Within r2SCAN+rVV10, an Al atom (in C2H6Al; bonded to 2 C, and to 2 Au of the surface) of the adsorbed product of the step AlMe3 → AlMe2* + Me* on uncovered (111) face of gold (adsorbate coverage of 0.86 per nm²) (remark: the real surface's full reconstruction is left out; the product may have lower forms) is found to have a r(Al-C) of 1.96 Å, a shortest Al–Au bond length to the surface of 2.58 Å, a longest Al–Au bond length to the surface of 2.60 Å and a Δz above the uppermost heavy atom of the adsorbate-free surface of 2.2 Å.